DFT results

Crystal	Symmetry	Case	Functional	Remark	Result
Ca5O4Se	C2/m	-	DFT-r2SCAN	-	average O-site bond length (6 nearest neighbors) 2.493 Å
HfMnCoRh	F4̄3m	+1% uniaxial strain parallel to [001]	DFT-r2SCAN	-	volume per atom 14.9 Å^3/atom
Co4Pt5Cd	P4/mmm	on the lattice of Co4Pt5Zn	DFT-HSE06	-	net magnetic moment μ 1.00 μ_B/atom
Hf₄ZrTi₃O₄	Cm	-	DFT-PBEsol	-	volume per atom 14.0 Å^3/atom
Nb₃Ta₂Mo₂	R3̄m	-	DFT-r2SCAN	-	bulk elastic modulus 207 GPa
In3GaAs3P	P4/mmm	-	DFT-r2SCAN	-	volume per atom 21.5 Å^3/atom
AgAlP₂SeS₅	P1	-	PET-MAD-S 1.6+D3(BJ) (machine-learned potential)	-	bulk elastic modulus 34 GPa
Sr₂TiPbO₆	R3̄	-	HLE17	doubtful	directionally averaged hole effective mass (harmonic mean) 2.274 mₑ
Fe2Co5	R-3m	-	PBEsol+DMFT	-	calculated E_g 0.00 eV
PtAgO₂	P2/m	-	DFT-PBEsol	-	calculated minimum direct energy gap 0.734 eV
YCuSe₂	C2/m	-	DFT-r2SCAN	-	conduction-band effective mass 0.91 mₑ
Ag₃SbTe₄	C2/m	-	DFT-PBEsol	-	volume per atom 25.5 Å^3/atom
HfZrZn₂Ga₄	I4/mmm	-	BLYP	-	density of states within about 0.2 eV of the Fermi energy 0.278 states/eV per atom
Mg3LiCu2	P4/mmm	-	DFT-r2SCAN	-	volume per atom 16.7 Å^3/atom
Si5C2Ge3	R3m	+2.25% shear strain between [11-20] and [1-100]	SOGGA	-	calculated E_g 0.00 eV
C₆I₆	P2₁/c	-0.75% equibiaxial strain in (001)	OFR2	-	calculated minimum direct energy gap 1.297 eV